DFT results

ZnO (space group P63mc), wurtzite structure, in biaxial tension in (11-20), equal strains in the plane, free along its normal
functional: r2SCAN
strain energy at 12% biaxial strain: 226.0 meV/atom
strain energy at 13% biaxial strain: 263.0 meV/atom
strain energy at 13.5% biaxial strain: 280.6 meV/atom
strain energy at 14% biaxial strain: 301.2 meV/atom
strain energy at 14.2% biaxial strain: 310.7 meV/atom
strain energy at 14.5% biaxial strain: 319.6 meV/atom

amorphous SiO2 with 4.1 F per nm², C atom (bonded to H and 2 N; C-N 1.31 to 1.36 Å) of intact adsorbed 1,2,4-triazole, coverage 0.69 per nm²
functional: r²SCAN+rVV10
remark: one small patch, and a learned potential made the glass; the surface is metastable, as it has a lower form
length of the C–H bond: 1.08 Å
z coordinate relative to the highest non-hydrogen atom of the slab without adsorbate: 1.4 Å

CH3CHCH2N(CH3)CH3 on θ-CuAl2(101), Al/Cu termination
functional: rev-vdW-DF2
net Bader charge of the adsorbate: -0.79 e
ΔΦ upon adsorption (1 adsorbate per 1.41 nm²): -0.77 eV
highest harmonic vibrational frequency of the adsorbate: 3038 cm-1

reaction 2 Ni(PF3)4(g) + 27 Al(CH3)3(g) + 57/2 H2(g) → Ni2Al3(s) + 24 Al(CH3)2F(g) + 33 CH4(g) + 8 PH3(g)
functional: rev-vdW-DF2
remark: this method missed its lab check, putting depositions too far uphill
reaction energy from total electronic energies: -44.65 eV
Δ_rG at 200 °C, p_i = 1 bar for every gas: -46.52 eV
Δ_rG at 300 °C, p_i = 1 bar for every gas: -47.51 eV
Δ_rG at 400 °C, p_i = 1 bar for every gas: -48.36 eV

baddeleyite-type HfO2, Al(Hf)-Al(Hf) pair, total magnetic moment 1 μB for q = -1 and 0 μB for q = -2, metastable configuration at q = -2
functional: HISS
remark: one charge is never the lowest (negative U); this method missed its lab check
(-1/-2) charge transition level above the VBM: 1.83 eV
(-1/-2) charge transition level below the CBM: 4.75 eV

In(acac)3 adsorbed on hydroxylated bixbyite In2O3(111), with 3.4 bridging OH per nm², molecular adsorbate, areal density 0.56 nm⁻²
functional: HSE06-D3//r²SCAN+rVV10
remark: not checked against measurements; partly dissociated, with a bond stretched by over 18%; a bond of the surface opens
adsorption energy E_ads (negative = exothermic): -2.68 eV

diamond cubic Si (space group Fd-3m), Se(Si)-F(i) pair, most favourable atomic arrangement for each defect charge
functional: HSE06
remark: it may have changed its form; a charge isn't stable at this strain
E_f(ε) − E_f(0) for charge state q = 0, biaxial strain ε = -2% in the (001) plane, most favorable orientation: 134 meV
E_f(ε) − E_f(0) for charge state q = 0, biaxial strain ε = +2% in the (001) plane, most favorable orientation: -340 meV
ΔE_form (+1% strain, uniaxial stress ∥ [110], q = 0, most stable orientation): -128 meV

O vacancy near the HfO2/SiO2/Si0.5Ge0.5(001) interface (Si0.5Ge0.5 strained to Si), 1.1 Å into the amorphous SiO2 from interface 1, the upper (001) face of Si0.5Ge0.5 against SiO2, total charge 0, reaction: Si-Si + H2O → Si-OH + H-Si
functional: HISS
remark: one path at one site in one model; may include a change elsewhere in the stack; not checked against measurements
initial-state energy relative to the isolated neutral site and gas-phase H2O: -0.12 eV
transition-state energy relative to the isolated neutral site and gas-phase H2O: 0.24 eV
relative energy of the final state (zero: separated neutral site and H2O gas molecule): -2.88 eV

(111) face of bare platinum, ordered monolayer of the thiol C6H5F9S (R-SH → RS* + ½ H2, R = 1H,1H,2H,2H-perfluorohexyl), molecules packed at 3 per nm², 1 to a cell
functional: optB88-vdW on rev-vdW-DF2 geometries
remark: not checked against measurements
ΔE_rxn per molecule (vs uncoated surface + gas, negative if favourable): -2.22 eV

Na2Si2O5 (amorphous), one Ar atom, min.-energy site, 1 cell, d(center–nearest atom) = 2.26 Å in pristine glass, min. contact d(Ar···Na) = 2.73 Å
functional: rev-vdW-DF2 on r²SCAN+rVV10 geometries
remark: not checked against measurements; a learned potential made the glass; bonds of the glass change
E_sol (vs. free gas, < 0 if bound): 0.21 eV

initially bare W(110), after adsorbing 10.6 S per nm², 0.85 nm² cell
functional: r²SCAN+rVV10
mean Bader charge before modification of surface W bonded to 2 S of the added atoms: -0.07 e
final-state mean Bader charge of surface tungsten bonded to 2 added S: 0.41 e
mean d(W–W) of intact back bonds, pre-modification, surface W receiving 2 added S: 2.718 Å
avg. W-W back bond length, modified surface, intact bonds, surface W with 2 added S: 2.702 Å

amorphous 2:3:1 indium-gallium-zinc oxide, O atom (bonded to 2 In and 1 Ga; 3.62 Å from the defect) at interstitial H (charge -1; as a hydroxyl; nearest metals Zn at 2.3 Å, Zn at 2.4 Å, Ga at 2.5 Å, Ga at 2.6 Å and Zn at 2.7 Å)
functional: LAK on r²SCAN geometries
remark: such values missed their lab check; a learned potential made the glass; metals trap two of the electrons, and in HSE06 such forms are almost never as stable as charge +1
C_Q(¹⁷O): 5.06 MHz

Ta (space group P42/mnm), interstitial Zn
functional: optB86b-vdW on r²SCAN geometries
remark: not checked against measurements
solution energy of Zn relative to bulk Zn: 2.77 eV

α-Al2O3, Re(Al) defect, charge +2, spin 1, about C1 symmetry, nucleus: Al with 6 O at 1.84 to 1.96 Å, 3.33 Å from the atom with the most spin, the lower in axial coupling's size of 2 such
functional: DD-PBE0 on HSE06 geometries
²⁷Al C_Q: -1.65 MHz
N↑ − N↓ in the atom's Voronoi cell: 0.005 electrons

amorphous Ga-Zn mixed oxide with a molar Ga-to-Zn ratio of 1:5, Zn atom (with a share of the trapped electrons; neighbours O at 1.99, 2.05 and 2.17 Å; nearest metal Zn at 2.42 Å; 4.03 Å from the defect) at interstitial H (charge -1; as a hydroxyl; nearest metals Zn at 2.5 Å, Zn at 2.5 Å, Zn at 3.3 Å, Zn at 3.4 Å and Zn at 3.6 Å)
functional: r2SCAN
remark: not checked against measurements; a learned potential made the glass; it may ionize in a larger cell; metals trap two of the electrons, and in HSE06 such forms are almost never as stable as charge +1; without the cell's charged background, about 0.2 eV higher per unit of positive charge; with the core hole its sign may differ
initial-state Zn 1s binding energy relative to the average for zinc in the defect-free film: 0.53 eV
Zn 1s binding energy shift in the initial-state approximation, relative to the same atom without the defect: 0.54 eV

a-Al2O3 on a-InGa3Zn2O8, O atom (bonded to 3 Al at 1.75 to 1.96 Å; 2.3 Å from the defect's centre; 5.4 Å into the amorphous Al2O3 from the other interface) at an O vacancy (charge +2; 5.2 Å into the amorphous Al2O3 from the interface) in a stack
functional: HSE06 ΔSCF
remark: atoms' shifts narrowly missed their lab check; one small model of the interface
O 1s core-level shift relative to the same atom in the defect-free structure: 0.97 eV

Ca/Ge co-substituted wurtzite GaN with cation-site fractions of 4.17% Ca and 4.17% Ge, fully relaxed, single Ga44Ca2Ge2N48 SQS
functional: r2SCAN
remark: the same calculation in HSE06 missed its lab check
calculated bandgap energy (counting any defect levels): 2.17 eV

TaB2 (space group P6/mmm), vacancy-assisted Pt migration, Ta-site substitutional–vacancy pair, vacancy also on the Ta site
functional: PBEsol on r²SCAN geometries
remark: the same calculation in r2SCAN missed its lab check
Q at fixed vacancy concentration: 4.84 eV

the gas-phase dissociation SbCl3(SMe2) → SbCl3 + Me2S
functional: r²SCAN-D4//ωB97X-D3(BJ)
remark: not checked against measurements
D_0: 0.44 eV

a-Ga2O3, O atom (of those within 4 Å) whose 1s level changes most at an O vacancy (charge 0)
functional: r²SCAN with a full core hole
remark: such values missed their lab check; a learned potential made the glass; some sites include a lasting rearrangement of the glass
average defect-induced shift in the oxygen K-edge absorption onset over 33 sites, each referenced to the same atom without the defect: -0.35 eV
O K-edge absorption onset shift relative to the same atom without the defect, minimum over 33 sites: -1.22 eV
defect-induced shift of the O K-edge XAS onset for the same atom (highest of 33 sites): 0.69 eV
1σ dispersion of the change in onset position of the oxygen K absorption edge over 33 sites: 0.43 eV
O K-edge NEXAFS onset shift from the defect-free reference at the same atom, averaged over 28 sites with 3 Ga nearest neighbors: -0.31 eV

an adlayer of atomic P on Al/Cu-terminated η2-CuAl(001) (axes b < c < a), 1.23 nm² cell
functional: r²SCAN+rVV10//rev-vdW-DF2
remark: not checked against measurements; the surface itself rearranges; lies above a mixture of thinner and denser layers in rev-vdW-DF2
average formation energy per adsorbate at a coverage of 7.3 nm⁻², relative to gas-phase PH3 and H2: -0.76 eV
average formation energy per adsorbate at a coverage of 8.1 nm⁻², relative to gas-phase PH3 and H2: -0.65 eV

Ru (space group P63/mmc), (0001) cleavage through a layer of substitutional Fe on Ru sites, 1 Fe per 4 primitive in-plane unit cells (planar density 3.95 × 10¹⁴ cm⁻²), electrically neutral cell, fracture plane between layers initially 2.13 Å apart
functional: r2SCAN
maximum local magnetic moment at a rigid opening of 2.2 Å: 3.18 μB
largest site magnetic moment with the two halves moved rigidly far apart: 3.17 μB

amorphous 1:3:2 indium-gallium-zinc oxide, O atom (bonded to 1 In, 2 Ga and 1 Zn; to 1 In, 1 Ga and 1 Zn without the defect; 3.60 Å from the defect) at an O vacancy holding one H (charge +1; as H on metal; the missing O was bonded to 2 Ga and 2 Zn; nearest metals Zn at 1.7 Å, Ga at 1.9 Å, Ga at 2.3 Å, Zn at 2.4 Å and Ga at 3.4 Å)
functional: HSE06 on r²SCAN geometries
remark: such values missed their lab check; a learned potential made the glass
C_Q(¹⁷O): -2.98 MHz

P42/nmc-phase Hf0.5Zr0.5O2 with 3.12% O-site vacancies left uncompensated, film constrained in plane to the (111) net of the polar phase, biaxially strained by +2%, own lowest-energy orientation, alloy modeled by one Hf16Zr16O62 SQS
functional: HSE06 on r²SCAN+rVV10 geometries
remark: not checked against measurements; the tetragonal cell is distorted, and is tetragonal only on average
calculated bandgap energy (counting any defect levels): 1.93 eV